Q: What does PET-MAD-S 1.6 (machine-learned potential) give for TaNb2MoW12 (Fmmm)?
A: The volume is 16 Å³/atom.